crystal	space group	theory	remark	result
half-Heusler HfPdSn	-	r2SCAN	signs depend on the cell's orientation	r$_{41}$^el 1.69 pm/V
Ba1 P10 Si7	No. 1	r2SCAN	signs depend on the cell's orientation	r$_{11}$^el 3.19 pm/V; r$_{32}$^el 3.08 pm/V; r$_{43}$^el 3.11 pm/V; r$_{51}$^el -2.26 pm/V; r$_{13}$^el -2.27 pm/V; r$_{62}$^el -1.70 pm/V
AlSiCN	P3m1	r2SCAN	signs depend on the cell's orientation	r$_{33}$^el -0.22 pm/V; r$_{22}$^el 0.53 pm/V; r$_{13}$^el -0.26 pm/V; r$_{51}$^el -0.26 pm/V
Ge2 In1 Nb1 O8	No. 119	r2SCAN	signs depend on the cell's orientation	r$_{51}$^el -0.49 pm/V; r$_{13}$^el -0.55 pm/V
Ba1 S1 Sr1 Te1	No. 160	r2SCAN and r2SCAN+rVV10	signs depend on the cell's orientation	r$_{51}$^el 0.21 pm/V; r$_{13}$^el 0.21 pm/V; r$_{22}$^el -0.30 pm/V; r$_{33}$^el -0.41 pm/V
Ca2MgSb2	Cmc21	r2SCAN and r2SCAN+rVV10	signs depend on the cell's orientation	r$_{23}$^el 0.70 pm/V; r$_{33}$^el 0.30 pm/V; r$_{51}$^el -0.73 pm/V; r$_{42}$^el 0.73 pm/V; r$_{13}$^el -0.71 pm/V
Ga3 O7 V1	No. 160	r2SCAN	signs depend on the cell's orientation	r$_{33}$^el -2.58 pm/V; r$_{22}$^el 0.60 pm/V; r$_{51}$^el 0.26 pm/V; r$_{13}$^el 0.26 pm/V
B2 F2 O3 Pb1	No. 157	r2SCAN	signs depend on the cell's orientation	r$_{33}$^el -0.75 pm/V; r$_{13}$^el -0.19 pm/V; r$_{11}$^el -0.79 pm/V; r$_{51}$^el -0.19 pm/V